First-principles data

LuMgNO in Pmma was studied in DD-RSH-CAM, where its calculated smallest direct gap equals 3.284 eV.